Calculated properties

Within HSE06, a neutral tin monovacancy (VSn) (next to 1 Se and 5 Te) in triclinic Sn₂Ge₄SeTe₅ in P1 (supercell of 24 atoms) is found to have a theoretical largest energy gap near the Fermi level of 0.437 eV and a theoretical highest occupied to lowest unoccupied eigenvalue gap of 0.000 eV. orthorhombic indium gold antimonide (InAu₂Sb) in Pmma was studied in r²SCAN, where its a-axis lattice constant equals 5.622 Å, its length of lattice vector b equals 4.293 Å, its lattice constant c equals 7.626 Å, its density equals 11.38 g/cm³, its ⟨dNN⟩ equals 2.841 Å and its mean separation ⟨d⟩ between antimony and its 6 closest neighbors equals 2.877 Å. L12 Fe₃Ni (111) (t_film = 6.0 Å) was studied in GGA-PBEsol, where its magnetization M equals 2.12 μB per atom. Substitutional molybdenum on the tungsten site (Mo_W) (next to 12 V and 2 W) in orthorhombic V-W compound V₁₃W₃ in Amm2 (site fraction 1/6) was studied in r²SCAN, where its DOS within ~0.4 eV of EF equals 1.363 states/eV per atom. hexagonal yttrium nickel gallium silicide (Y₃NiGa₃Si₂) in P6̄2m was studied in PET-OMat-S (machine-learned potential), where its GH equals 47.30 GPa, its modulus of elasticity (Hill average) equals 119.4 GPa, its elastic constant C11 equals 121.3 GPa, its elastic constant C12 equals 55.94 GPa, its elastic constant C13 equals 62.94 GPa and its elastic constant C33 equals 155.7 GPa. Substitutional tellurium on the selenium site (TeSe) in rhombohedral TiSn₃S₆Se₂ in R3̄m (site fraction 1/4) was studied in GGA-PBEsol, where its median photon energy hν for optical transitions equals 2.288 eV. A 2D slab of monoclinic ScBr₂I in C2/m (1 monolayer) was studied in r2SCAN+D3(BJ), where its EA equals 4.10 eV. A neutral native phosphorus interstitial (Pᵢ) in monoclinic In₃Al₅PAs₇ in Cm (supercell size: 48 atoms, reference: pure elements) was studied in vdW-DF2 (remark: doubtful: it includes the strain energy of another functional's geometry), where its defect formation energy equals 3.24 eV.